First-principles data

* Bi<sub>3</sub>MgZn<sub>2</sub>O<sub>8</sub> in P-1: r²SCAN (remark: the magnetic order is undecided) highest magnetic moment on any atom 0.09 Bohr magnetons, volume magnetization μ<sub>0M</sub> 0.03 T, magnitude of the spin polarisation P at the Fermi energy 21 %
* ReVFeSr3O9 in #164: r²SCAN highest magnetic moment on any atom 3.73 Bohr magnetons, volume magnetization μ<sub>0M</sub> 0.27 T, magnitude of the spin polarisation P at the Fermi energy 37 %, energy of the lowest non-ferromagnetic order relative to the ferromagnetic state 11 meV per magnetic atom